DFT results

compound; symmetry; system; theory; remark; result; experiment
6R-TaSe2; -; point defect Hf_Ta (site 2 of 2), 12.5% Hf doping; optB88-vdW; doubtful: the cells may differ in a second way, such as a distortion that only some of them made, so their differences needn't come from the stated change; N(E) within ~0.4 eV of EF 0.516 states/eV per atom; -
Sc2GeTe; R3m, rhombohedral; (11-20)-oriented surface, 7.9 Å thick film; DFT-HSE06; doubtful: it includes the strain energy of another functional's geometry; specific surface energy 1.1 J m⁻²; -
Sr2PbF6; Immm, orthorhombic; -; DFT-HSE06; -; calculated band gap 6.4 eV; -
HfZrGe2; R-3m; neutral Ge vacancy, 52-atom cell, from the pure elements; SCAN+rVV10; doubtful: it includes the strain energy of another functional's geometry; E_f 2.8 eV; -
Rb2NaRhCl6; P-3m1, trigonal; -; MS2; doubtful: it includes the strain energy of another functional's geometry; heat of formation -1.6 eV/atom; -
PoSbBr; P3m1, trigonal; 2D form, 4 ML; HISS+SOC; doubtful; work function Φ 6.8 eV; -
ZnO2; Pa-3, cubic; point defect Pd_Zn, site fraction 1/16; AM05+SOC; -; "cell spin magnetic moment 1.99 Bohr magnetons; largest single-site spin moment (m_max) 1.141 Bohr magnetons; highest atom-resolved orbital moment mL in absolute value 0.156 Bohr magnetons"; -
TiRhAs; F-43m, cubic; (110)-oriented surface, 10.3 Å thick film; N12-SX; -; calculated smallest direct gap 0.574 eV; -
galena (PbS); Fm-3m; -; DFT-PBEsol; -; "calculated HOMO-LUMO gap 0.194 eV; calculated largest gap near EF 0.330 eV"; band gap 0.4 eV (galena)
ZrZn3; P63/mmc, hexagonal; point defect Zn_Zr (q = 0), 24-atom supercell, Zn-rich conditions; r²SCAN+SOC; -; E_f 0.9 eV; -
Cd3HgSeS3; Amm2; -; Stillinger-Weber (force field); -; volume per atom 26 Å³ per atom; -
Li3Hg2In3Se3S5; P1, triclinic; -; DFT-HSE06; -; calculated band gap 2.1 eV; -
KCaCl3; Cmcm, orthorhombic; point defect Cu_i (q = 0), calculated in a cell of 30 atoms; DFT-HSE06; -; "calculated largest gap near EF 5.294 eV; calculated HOMO-LUMO gap 0.000 eV"; -
MgZn7O8; R3m, rhombohedral; point defect Co_Zn (site 4 of 7), site fraction 1/21; HISS; -; "calculated HOMO-LUMO gap 3.195 eV; cell spin magnetic moment 3 Bohr magnetons; largest single-site spin moment (m_max) 2.609 Bohr magnetons"; -
InAgCu6Ni4Sn4; C2/m, monoclinic; -; DFT-r2SCAN; -; heat of formation 0.0 eV/atom; -
Zr3S5Te; -; Br substituting for S (site 1 of 2) in a sheet, 1 in 20; r²SCAN+D3(BJ); -; "calculated largest gap near EF 1.135 eV; calculated HOMO-LUMO gap 0.000 eV"; -